Simulation summary

monoclinic HfO<sub>2</sub> (No. 14), As dopant on a Hf site (As<sub>Hf</sub>), spin state with total moment 1 μB for defect charge -2 and 0 μB for defect charge -3
functional: DFT-HSE06
remark: one charge is never the lowest (negative U); the same atoms are lower as another defect; such barriers missed their lab check, and real ones can be far lower
classical barrier to electron trapping by the defect in charge state -2, from configuration-coordinate curves: 0.09 eV
Marcus activation energy for electron capture by the defect in charge state -2: 0.08 eV